DFT results

r2SCAN on HSE06 geometries predicts that the (La_Zr + Ta_Hf) complex in HZO in Pc, monoclinic (polar orthorhombic phase, Hf and Zr in alternate (001) planes, charge +1, spin 1/2, about C1 symmetry, nucleus: Ta with 7 O at 1.93 to 2.24 Å, part of the defect, 5.12 Å from the atom with the most spin) (remark: transition-metal guests' couplings missed their lab check; a lower, rearranged state exists; the isotropic part lacks core polarization; in a test radical the isotropic part was over 25% off the all-electron value) has an axial ¹⁸¹Ta hyperfine coupling b (A∥ = a + 2b) of 0.16 MHz.